First-principles data

WAsBr in No. 186 | PET-MAD-S 1.6+D3(BJ) (machine-learned potential) | formation energy -0.18 eV atom⁻¹
Hf2TiSe6 in No. 148, free-standing 2D crystal, 1 monolayer | optB86b-vdW (remark: doubtful: it includes the strain energy of another functional's geometry) | formation energy -1.18 eV atom⁻¹
TaRu in No. 166 | DFT-r2SCAN (remark: doubtful: it includes the strain energy of another functional's geometry) | formation energy -0.01 eV atom⁻¹
ZrTiNbN3 in Imm2 | DFT-PBEsol | formation energy -1.69 eV atom⁻¹
Mo3WS8, free-standing 2D crystal | optB86b-vdW (remark: doubtful: it includes the strain energy of another functional's geometry) | formation energy -0.97 eV atom⁻¹
thiospinel LiTi2S4 | DFT-r2SCAN (remark: doubtful) | formation energy -1.60 eV atom⁻¹
KCuNb2O6 in No. 155 | SevenNet-0 (machine-learned potential) | formation energy -2.08 eV atom⁻¹
alpha-PbO2-type GeO2 in Pbcn | LAK (remark: doubtful: it includes the strain energy of another functional's geometry) | formation energy -1.88 eV atom⁻¹; vs measured: GeO2 (phase not stated): formation enthalpy -131.7 kcal/mol (298 K)